Simulation summary

Calculations on La₄RuSe₃ (P2/c) with r²SCAN+rVV10 yield an average QTAIM charge of La of 1.52 e, an average QTAIM charge of Ru of -1.92 e and an average QTAIM charge of Se of -1.38 e.

Calculations on Ba₂CaPd₄Ge₃ (P-4m2) with DFT-r2SCAN yield a Ge 4p orbital occupancy per atom of 3.2 and a band center ε_4p − EF of occupied Ge states of -2.52 eV.